r²SCAN+rVV10 predicts that the reaction Si2H6(g) → Si2H5* + H* (dissociative adsorption; Si2H5 goes to the Ge atom and H to the Si atom) at neighbouring atoms of two dimers in one row (bare Si and bare Ge) on clean silicon (001) surface with a 2×1 reconstruction (2.36 nm² simulation cell) has a ΔZPE‡ (transition state minus adsorbed state) of -0.06 eV, a ΔZPE of the transition state relative to the separated reactants of -0.04 eV and a change in the pre-reaction adsorption energy on including ZPE of 0.02 eV.
rev-vdW-DF2//r²SCAN+rVV10 gives the reaction SiH2(g) + Cl* → SiH2Cl* (insertion in a surface bond) at a surface Si atom that is rebonded to a step on Cl-covered Si(001)-2×1 with rebonded SB steps (4.73 nm² cell) (remark: not checked against measurements; a higher saddle may lie on the way; other bonds change too; the product isn't quite the equation's) an Ea,rev of 0.54 eV.
harmonic transition-state theory on r²SCAN+rVV10//rev-vdW-DF2 predicts that dissociation of adsorbed SiCl3I into adsorbed SiCl2I and an adsorbed Cl atom on Si-terminated IrSi(011) (axes b < a < c) (remark: the same calculation in rev-vdW-DF2 missed its lab check on barriers; further bonds break past the saddle) has a log10 kf(200 °C) in s⁻¹ of 5.3, a log10 kf(300 °C) in s⁻¹ of 6.6, a log10 kf(400 °C) in s⁻¹ of 7.5, a log10(k_rev/s⁻¹) at 300 °C, per site at unit coverages of -10.9 and a log10 of the reactive sticking probability at 300 °C of -4.4.
RPBE//r²SCAN+rVV10 gives the etch step (*O)3Si(OH) + HF(g) → (*O)3SiF + H2O(g) (HF replacing OH, with a neighbouring group of the surface as the proton's relay) on amorphous SiO2 with 4.1 OH per nm² (at a site where one Si atom starts bonded to O at 1.60, O at 1.63, O at 1.64, O at 1.64 Å, 1.45 nm² cell) (remark: r2SCAN+rVV10 missed its lab check on barriers; one patch of a glass that a learned potential made; one site of one small amorphous model; the surface is metastable, as it has a lower form) a reaction barrier with respect to the adsorbed reactant of 1.54 eV, an energy of the transition state relative to the isolated reactants of 1.36 eV and an ETS − E_products(ads) of 1.25 eV.